First-principles data

the gas-phase reaction ScCp2(OiPr) → ScCp2 + OiPr was studied in ωB97M-V//PBE0-D3(BJ) (remark: not checked against measurements; unsure, as CCSD(T) disagrees), where its bond dissociation enthalpy (BDE) at 298 K equals 439.2 kJ/mol, its reaction free energy at 298 K and 1 bar equals 381 kJ/mol, its reaction free energy at 500 K and 1 bar equals 340 kJ/mol and its reaction free energy at 700 K and 1 bar equals 299 kJ/mol.